First-principles data

Q: What does PBEsol on HSE06 geometries give for a pair made of N substituting for O and C substituting for O in alpha-aluminum(III) oxide (R-3c) (charge +2, spin 1/2, about C1 symmetry, nucleus: Al with 5 O at 1.84 to 1.99 Å and 1 C at 2.15 Å, 2.15 Å from the atom with the most spin)?
A: The ²⁷Al CQ is 4.85 MHz and the spin density integrated over the atom's Voronoi cell is 0.034 electrons.